Q: What does r2SCAN+rVV10 give for Cl4HRbTl2 in Fmm2, No. 42?
A: The splitting of the top two valence bands is 0.00 eV.

Q: What does r2SCAN shifted to the HSE06 gap give for SrCaHf2O6 in Imm2?
A: The n(0) is 1.96, the electronic dielectric constant is 3.82, the refractive index at a wavelength of 589 nm is 1.99, the long-wavelength birefringence is 0.015, the Δn at 589 nm is 0.015 and the constringence is 44.

Task: estimate the r²SCAN result for Cu3PdZn in C2/m, No. 12.
Answer: ρ × λ (worst axis) 10.0 ×10⁻¹⁶ Ω m²

Q: What does r2SCAN+rVV10 give for Br5CdCs3 in I4/mcm, No. 140?
A: The ab-plane effective electron mass is 0.53 m0 and the electron effective mass m_e* along the c direction is 0.47 m0.